According to r2SCAN, Ti3Cr2Ga6 (space group Pmmn) has a mean Bader charge (Ti) of 1.23 e, a mean Bader charge (Cr) of 0.31 e and a mean Bader charge (Ga) of -0.72 e.
According to r2SCAN, Ba2CaPt4In3 (space group P-4m2) has a mean Bader charge (Ba) of 1.31 e, a mean Bader charge (Ca) of 1.33 e, a mean Bader charge (Pt) of -1.30 e and a mean Bader charge (In) of 0.42 e.
According to r2SCAN+rVV10, K3Ag2SnCl9 (space group P-3m1) has a mean Bader charge (K) of 0.90 e, a mean Bader charge (Ag) of 0.67 e, a mean Bader charge (Sn) of 2.03 e and a mean Bader charge (Cl) of -0.67 e.
According to r2SCAN+rVV10, Ca6AlSb2 (space group P-62m) has a mean Bader charge (Ca) of 1.28 e, a mean Bader charge (Al) of -3.07 e and a mean Bader charge (Sb) of -2.30 e.